5-layer stack of MoS2 in AbA BcB CaC AcA CbC stacking, bottom-up stacking notation, uppercase anions by r²SCAN+rVV10 (remark: not checked against measurements) -> E$_{C}$(K) − E$_{vac}$,top -4.551 eV, layer 1 contribution to the CBM (layers counted from the bottom) 100 %, layer 2 contribution to the CBM (layers counted from the bottom) 0.00 %, layer 3 contribution to the CBM (layers counted from the bottom) 0.00 %, layer 4 contribution to the CBM (layers counted from the bottom) 0.00 %, layer 5 contribution to the CBM (layers counted from the bottom) 0.00 %
a 5-layer stack of WS2 in AbA BcB CaC AbA BaB stacking, sites lettered from the bottom, anions in capitals by r²SCAN+rVV10 (remark: not checked against measurements) -> E$_{C}$(K) − E$_{vac}$,top -4.153 eV, layer 1 contribution to the CBM (layers counted from the bottom) 100 %, layer 2 contribution to the CBM (layers counted from the bottom) 0.00 %, layer 3 contribution to the CBM (layers counted from the bottom) 0.00 %, layer 4 contribution to the CBM (layers counted from the bottom) 0.00 %, layer 5 contribution to the CBM (layers counted from the bottom) 0.00 %
few-layer WSe$_{2}$ (5 layers, stacked AbA CaC AbA CaC AbA), bottom-up stacking notation, uppercase anions by HSE06 on r²SCAN+rVV10 geometries (remark: not checked against measurements) -> conduction band minimum at 0.56 of the way along Γ–K relative to the top vacuum level -3.617 eV, layer 1 contribution to the CBM (layers counted from the bottom) 8 %, layer 2 contribution to the CBM (layers counted from the bottom) 27 %, layer 3 contribution to the CBM (layers counted from the bottom) 29 %, layer 4 contribution to the CBM (layers counted from the bottom) 27 %, layer 5 contribution to the CBM (layers counted from the bottom) 8 %
5-layer stack of BN in Ab Ca Ab Ca Ac stacking, bottom-up stacking notation, uppercase anions by r²SCAN+rVV10 (remark: not checked against measurements) -> M-valley conduction band edge E$_{c}$ relative to the vacuum level on the upper side -1.183 eV, layer 1 contribution to the CBM (layers counted from the bottom) 6 %, layer 2 contribution to the CBM (layers counted from the bottom) 17 %, layer 3 contribution to the CBM (layers counted from the bottom) 48 %, layer 4 contribution to the CBM (layers counted from the bottom) 23 %, layer 5 contribution to the CBM (layers counted from the bottom) 6 %